Calculated properties

formula, system, method, remark, result
B3 (zinc blende) ZnO containing 4.17 at.% substitutional Na (cation-site basis) and 2.08% compensating V_O (O-site basis), "zero stress, one Zn46Na2O47 special quasirandom structure (SQS)", DFT (LDA), the same calculation in HSE06 missed its lab check, calculated energy gap (counting any defect levels) 0.67 eV
non-crystalline In-Zn oxide of metal composition In:Zn = 1:2, "H atom (neighbours Zn at 1.66 Å (which has 4 O), In at 1.84 Å (4 O); nearest O at 2.56 and 2.67 Å) at an O vacancy holding two H (charge 0; as two H on metals; the missing O was bonded to 2 In and 1 Zn; nearest metals Zn at 1.8 Å, In at 1.9 Å, In at 2.4 Å, In at 3.1 Å and Zn at 3.6 Å)", LAK on r2SCAN geometries, "such values missed their lab check, which had only other elements; a learned potential made the glass", C_Q(²H) 0.052 MHz; electric field gradient asymmetry parameter 0.62
H loss from adsorbed SiHCl3 to give SiCl3* and H* on Ni/Si-terminated NiSi(111) with 7.8 atoms/nm² of predeposited Ni, 1.16 nm² surface supercell, rev-vdW-DF2, "this method missed its lab check on clean surfaces' barriers; an adsorbed state may be short-lived; it may split as it lands; no saddle, as the path falls straight to the products", "barrier along the proposed path, relative to the adsorbed reactant 0.11 eV"
reaction Ru(cymene)(tmm)* → Ru(cyclo[C(C(CH3)2)CHCHC(CH3)CHCH])(tmm)* + H* on Ru(0001) precovered with 1.9 tmm per nm², "1.59 nm² cell, cymene: p-cymene, tmm: trimethylenemethane", harmonic transition-state theory on r2SCAN+rVV10//rev-vdW-DF2, "the same calculation in rev-vdW-DF2 missed its lab check on clean surfaces' barriers; the barrier may be too high, as the path starts above the reactants' lowest state; may be too fast, as any rise to the separated fragments isn't counted", base-10 logarithm of the forward reaction rate constant in s⁻¹ at 200 °C 6.6; base-10 logarithm of the forward reaction rate constant in s⁻¹ at 300 °C 7.5; base-10 logarithm of the forward reaction rate constant in s⁻¹ at 400 °C 8.2
polar orthorhombic Hf0.25Zr0.75O2 (space group 29) with cation-site Sr at 3.12% and compensating O vacancies on 1.56% of the O sublattice, "zero stress, one Zr24Hf7SrO63 special quasirandom structure (SQS)", r2SCAN+rVV10, -, average length of bonds to Sr 2.443 Å
"amorphous SiO2 of ordinary density, built by bond switching", one HF molecule, r2SCAN on r2SCAN+rVV10 geometries, not checked against measurements; the glass is a bond-switching model, "insertion energy at the most favorable site (from the gas phase, negative when bound, median across 5 cells) -0.43 eV"
"GaEt3 adsorbed on fluorinated bixbyite In2O3(111), with 3.4 bridging F per nm²", "coverage 0.56 per nm², reacted: split into GaC4H10 (on F and O) and C2H5 (on O), 1 Ga-C bond opened", rev-vdW-DF2//r2SCAN+rVV10, "not checked against measurements; electrons probably enter the slab's conduction band, so it's sensitive to the cell and method; other products may be lower", adsorption energy of the reacted state relative to the gas-phase molecule (negative if exothermic) -2.45 eV
unsupported 6-cation-layer (100) slab cleaved from ferroelectric o-ZrO2 (Pca21), "Nd-doped in the outermost cation plane, 2 Zr replaced and 1 O removed per 1×2 cell of 51 Å², no adsorbates, polar axis c", LDA on r2SCAN+rVV10 geometries, the same calculation in r2SCAN+rVV10 missed its lab check; the doped film is only metastable; the doped film is only metastable with the dopants in the middle, "dopant segregation energy referenced to the mid-film site, negative when segregation is favored -0.790 eV per Nd"